Computed values

Formula & Space group & Case & Theory & Result & expt. \\
\hline
NaNi2O4 & P2/m & - & PBEsol+DMFT at 600 K, paramagnetic & mass enhancement by DMFT 3.4; electronic heat capacity coefficient γ by DMFT, per formula unit 36.0 mJ/(mol K²); largest instantaneous local moment along one axis by DMFT 1.37 μB; paramagnet's largest lasting local moment along one axis by DMFT 1.0 μB; paramagnet's gap by DMFT 0.0 eV & - \\
CePt & Pm-3m & - & PBE & formation energy -0.94 eV/atom & CePt (Cmcm): formation enthalpy = -207.6 kJ/mol (298 K, high temperature calorimetry) \\
Pb2HfTiO6 & R3m & compare: mixture & PBEsol against the same mixture & energy in PBEsol above the mixture of its competing phases 11 meV per atom & - \\
TiNbGaC & R-3m & - & r²SCAN & density 6.55 g/cm³; cohesive energy 6.07 eV/atom; states at Fermi level 0.271 per eV per atom & - \\
TlSnI3 & Cmcm & - & r2SCAN+rVV10 & formation energy -0.61 eV/atom & - \\
Cu2ZnWO5 & P4/n & - & r²SCAN & formation energy -1.44 eV/atom & - \\
Y(OH)3 & R3c & - & PBE & density 2.89 g/cm³; energy above competing phases 52 meV/atom; cohesive energy 4.82 eV/atom & Y(OH)3 (P63/m): density = 3.9 g/cm³ \\
TlInI2 & R-3m & - & r2SCAN+rVV10 & volume 41.4 Å³/atom & - \\